Simulation summary

compound  system  theory  remark  result
a free-standing (111) film of 5 cation layers cut from polar orthorhombic (Pca21) HfO2  polar axis c, with 3 H2O taken up on each face and 1 × (H⁺ taken off on the positive face and H⁺ added on the negative face) per 45 Å² cell  LDA on r2SCAN+rVV10 geometries  not checked against measurements  surface energy σ (mean of both faces, relative to the crystal and free H2O at 0 K) -0.28 J/m²; excess energy over the bulk monoclinic (P21/c) polymorph and free H2O molecules at 0 K -30.3 meV per cation; parent bulk phase energy with the monoclinic (P21/c) bulk set to zero 48.6 meV per cation; E_ads(H2O) per cell vs. the bare slab (negative = favourable) -10.935 eV
substrate-free Hf0.5Zr0.5O2 film 6 cation layers thick, cut parallel to the (001) plane of the antipolar Pbca crystal  cations ordered in alternating Hf and Zr planes, 5 H2O added to each face of the 53 Å² surface cell, Miller indices for a 10.0 × 5.2 × 5.1 Å cell  LDA on r2SCAN+rVV10 geometries  the same calculation in r2SCAN+rVV10 missed its lab check  surface energy σ (mean of both faces, relative to the crystal and free H2O at 0 K) -0.90 J/m²; reaction energy per H2O taken up by the bare film (negative if exothermic) -1.916 eV
free-standing (100) slab of monoclinic (P21/c) ZrO2 with 6 cation layers  each surface carrying 1 added H2O per 28 Å²  HSE06 on r2SCAN+rVV10 geometries  the same calculation in r2SCAN+rVV10 missed its lab check  surface energy σ (mean of both faces, relative to the crystal and free H2O at 0 K) 0.70 J/m²; reaction energy per H2O taken up by the bare film (negative if exothermic) -1.597 eV